{"compound": "Mo", "space_group": "Im-3m, no. 229", "system": "pair of substitutional tantalum (replacing molybdenum) and interstitial oxygen atoms, 1.94 Å pair in a 108-site cell, 3 host atoms common to both first shells, O–Mo coordination number 4", "method": "r²SCAN", "change in relaxation volume upon pair formation [Å³]": 0.3, "maximum host-atom displacement [Å]": 0.37, "q_Bader(Ta) [e]": 0.75, "d_min(Ta-Mo) [Å]": 2.63, "displacement of Ta from the ideal lattice site [Å]": 0.35, "q_Bader(O) [e]": -1.30}
{"compound": "Ru", "space_group": "P6_3/mmc, no. 194", "system": "pair of substitutional copper (replacing ruthenium) and interstitial hydrogen atoms, 3.56 Å pair in a 96-site cell, 2 host atoms common to both first shells, H–Ru coordination number 6", "method": "r²SCAN", "change in relaxation volume upon pair formation [Å³]": -0.1, "maximum host-atom displacement [Å]": 0.04, "q_Bader(Cu) [e]": 0.06, "d_min(Cu-Ru) [Å]": 2.65, "displacement of Cu from the ideal lattice site [Å]": 0.00, "q_Bader(H) [e]": -0.20}
{"compound": "Cu", "space_group": "Fm-3m", "system": "Mn-Si pair (Mn on Cu's site and Si on Cu's site), 108-site supercell, 2.60 Å apart, on lattice sites 2.53 Å apart, sharing 4 host neighbours", "method": "r²SCAN", "change in relaxation volume upon pair formation [Å³]": -0.3, "maximum host-atom displacement [Å]": 0.05, "q_Bader(Mn) [e]": 0.70, "d_min(Mn-Cu) [Å]": 2.55, "displacement of Mn from the ideal lattice site [Å]": 0.02, "q_Bader(Si) [e]": 0.02}